At the GGA-PBE level, monoclinic SiO2 (space group C2/c) ((010) biaxial strain, ε = -0.8%) shows an energy relative to the unstrained cell of 0.738 meV/atom and a mean in-plane stress, positive in tension of -0.652 GPa. According to MACE-MPA-0 (machine-learned potential), trigonal Al2InGa3As6 (space group P31m) ((0001) biaxial strain, ε = +0.8%) has an energy relative to the unstrained cell of 1.352 meV/atom and a mean in-plane stress, positive in tension of 1.085 GPa. At the LDA level, AlGa3N2P2 (space group P3m1) (+2.4% biaxial strain in the (0001) plane) (remark: doubtful: it includes the strain energy of another functional's geometry) shows an energy relative to the unstrained cell of 20.17 meV/atom. At the PET-OMat-S (machine-learned potential) level, orthorhombic SnSiO4 (space group Pmn2_1) ((001) biaxial strain, ε = +0.5%) shows an energy relative to the unstrained cell of 0.554 meV/atom and a mean in-plane stress, positive in tension of 1.729 GPa.